Computed values

crystal  space group  system  method  remark  result
Cs3K2AuAs2  R-3m  -  GGA-PBEsol  -  energy of formation -0.42 eV/atom
Bi4Pd4TiHf2  Pm  -  PET-OMAD-S (machine-learned potential)  -  shear modulus (Hill average) 27.53 GPa; Young's modulus (Hill average) 73.90 GPa; Poisson's ratio (Hill average) 0.342; longitudinal speed of sound in a polycrystal 3.115 km/s; transverse speed of sound in a polycrystal 1.527 km/s; elastic Debye temperature 184.2 K
CaSc2FeSe6  R-3  -  AM05+U+SOC  -  net moment 0.47 μB/atom
fluorite-type palladium dihydride  -  -  HSE06 hybrid DFT  -  volume 7.2 Å³/atom
Pt5InGe  P4/mmm  -  r2SCAN meta-GGA  -  volume 16.3 Å³/atom
WMgN2  P6_3/mmc  -  MACE-MPA-0 (machine-learned potential)  -  shear modulus (Hill average) 86.10 GPa; Young's modulus (Hill average) 218.8 GPa; elastic constant C11 344.9 GPa; elastic constant C12 136.9 GPa; elastic constant C13 60.13 GPa; elastic constant C33 260.4 GPa
AgGdSe2  I4_1md  at 1.5 GPa  r2SCAN meta-GGA  -  net moment 1.75 μB/atom
GaInSbAs  Pmm2  -  PET-OMat-S (machine-learned potential)  -  volume 29.8 Å³/atom
B7N4P3  I-4m2  -  GFN1-xTB (tight binding)  without LO-TO splitting  top optical phonon 1015 cm-1
PdRhO2  R-3m  -  MACE-MPA-0 (machine-learned potential)  -  volume 12.6 Å³/atom
Al12WTa3  Immm  -  GGA-PBEsol  -  volume 15.4 Å³/atom
Pt4Ni3PdAu4In4  I4mm  -  HSE06 hybrid DFT  -  density of states within about 0.4 eV of the Fermi level 0.276 states/eV per atom
ZrAs2O6F2  P-3m1  -2.4% uniaxial strain along [0001]  r2SCAN+D3(BJ)  doubtful: it relaxed to a cell whose proportions differ from the given one's by over 8%  energy relative to the unstrained cell 0.698 meV/atom; uniaxial stress, positive in tension -0.209 GPa
NiCd6  R-3  -  r2SCAN-L  -  density of states within about 0.2 eV of the Fermi level 0.319 states/eV per atom
Na2UO4  Pbam  +1.5% shear strain between [100] and [010]  GGA-PBEsol  -  static permittivity 10.8
MoW4Ta5  P4/mmm  +1.5% uniaxial strain along [110]  r2SCAN meta-GGA  -  mean transverse strain -0.542 %